{"compound": "K2Pd3Te4", "space_group": "Fmmm", "method": "DFT-PBEsol", "formation enthalpy [eV per atom]": -0.59}
{"compound": "ScHfZnGa", "space_group": "#99", "method": "DFT-r2SCAN", "phonon-limited basal-plane resistivity at 300 K [uOhm cm]": 32.31, "ρ_c (phonon-limited, 300 K) [uOhm cm]": 42.49, "electron-phonon coupling constant λ": 0.123, "mean free path of electrons at 300 K [nm]": 15.18}
{"compound": "Pt2RhAl", "space_group": "#123", "method": "HSE12", "electronic density of states near the Fermi level (within about 0.2 eV) [states/eV per atom]": 0.371, "average Fermi velocity [10⁵ m/s]": 7.300, "arithmetic mean of the Voigt and Reuss shear moduli [GPa]": 124.7, "Young's modulus E in the Hill approximation [GPa]": 321.9, "elastic stiffness constant C11 [GPa]": 370.9, "elastic stiffness constant C12 [GPa]": 215.8}
{"compound": "CaIrZn", "space_group": "Imma", "method": "DFT-HSE06", "electronic density of states near the Fermi level (within about 0.2 eV) [states/eV per atom]": 0.392}
{"compound": "La4BiSbO4", "space_group": "#65", "method": "DFT-r2SCAN", "average distance d_avg from Sb to the 20 nearest atoms [Å]": 3.918}
{"compound": "Sc7In", "space_group": "#225", "method": "DFT-PBEsol", "Poisson's ratio from the Hill-averaged bulk and shear moduli": 0.275, "polycrystalline P-wave velocity [km/s]": 5.170, "S-wave velocity of the polycrystalline material [km/s]": 2.881, "θ_D from elastic constants [K]": 335.2}
{"compound": "magnesium hexafluorostannate", "space_group": "#225", "system": "P = 16 GPa", "method": "DFT-PBEsol", "frequency of the lowest Γ-point optical mode (negative values denote imaginary frequencies) [cm-1]": -149.4, "ε_∞ (isotropic average)": 1.993, "isotropically averaged refractive index n(λ → ∞)": 1.412, "double refraction (n_e − n_o)": 0.000}
{"compound": "Sc3CoAl3Ge2", "space_group": "#189", "method": "DFT-HSE06", "electronic density of states near the Fermi level (within about 0.2 eV) [states/eV per atom]": 0.211, "arithmetic mean of the Voigt and Reuss shear moduli [GPa]": 88.63, "Young's modulus E in the Hill approximation [GPa]": 209.7, "elastic stiffness constant C11 [GPa]": 210.1, "elastic stiffness constant C12 [GPa]": 52.56, "elastic stiffness constant C13 [GPa]": 62.81}